According to HSE06@PBE, a 2D sheet of indium(I) bromide has an IP of 5.55 eV.
At the PBEsol level, AgBSi (P63/mmc, no. 194) shows an atomic volume of 13.7 A^3/atom.
At the PBE+D3(BJ) level, Se (P3121) (-1.5% biaxial strain in the (0001) plane) shows a lowest Γ-point phonon frequency excluding acoustic modes (imaginary reported as negative) of 128.5 cm^-1.
According to PBEsol, NiCu7 (Fm-3m) (-1% biaxial strain in the (001) plane) has a ρ of 9.397 g/cm³, an avg. NN distance rNN of 2.486 Å, a distance from copper to the closest atom in its first coordination shell of 2.486 Å, a first-shell Cu bond distance (max.) of 2.516 Å and a lattice strain Δd/d0 of the (001) planes of 1.387 %.